Simulation summary

reconstructed a-InGaZnO4 surface with OH, further modified with 3.4 HCl per nm², recoil ejection of Cl from the surface, Cl knocked outward at 0° to the surface normal, no atom higher, 1 Cl-Zn bond to the substrate, 1.16 nm² supercell at 0 K / r²SCAN (remark: a learned potential made the glass; on a coarse k-mesh that may miss the band edges) / calculated slab band gap before the recoil 2.31 eV
trigonal zirconium(IV) sulfide (ZrS2) (P-3m1, no. 164), (10-10) surface, 1T, 15.9 Å slab relaxed in the 1×1 in-plane cell, split between atomic planes 1.06 Å apart, S on both outer faces / r2SCAN+rVV10 (remark: on a k-mesh that may miss the band edges) / calculated slab Eg (incl. surface states) 1.28 eV
two-dimensional WSe2 monolayer, recoil ejection of Se from the surface, velocity given to the outermost Se atom at 50° from the outward normal, random unshadowed azimuth, Se-W bonds to the surface: 3, 1.51 nm² cell, T = 0 K / r²SCAN (remark: on a coarse k-mesh that may miss the band edges) / calculated slab band gap before the recoil 2.45 eV
Si0.5Ge0.5(100)-(2×1), with one H on each dimer atom, then modified (added O: 0.8 per nm²), recoil ejection of SiO from the surface, kick along the outward normal to the group SiO as a whole with ligands that it shared with its neighbours, which has 3 Si-Ge and 1 O-Si bonds to the surface and whose Si lies 2.83 Å below the highest atom, 1.22 nm² cell at 0 K / r²SCAN (remark: on a coarse k-mesh that may miss the band edges) / calculated slab band gap before the recoil 1.78 eV